At the r2SCAN on HSE06 geometries level, a silicon–molybdenum defect pair (SiIn–MoIn) in bixbyite In2O3 (charge +2, spin 1, on the In site with 6 O at a mean 2.19 Å and the In site with 6 O at a mean 2.19 Å, about C1 symmetry, nucleus: In with 6 O at 2.11 to 2.35 Å, 3.42 Å from the atom with the most spin) shows a quadrupolar coupling constant C_Q of ¹¹⁵In of 210 MHz and a Voronoi spin population of the atom of 0.008 electrons.